Simulation summary

orthorhombic Ge$_{4}$TiV (F222, orthorhombic) by r2SCAN => near-Fermi-level density of states (DOS, window half-width ≈ 0.4 eV) 0.435 states/eV per atom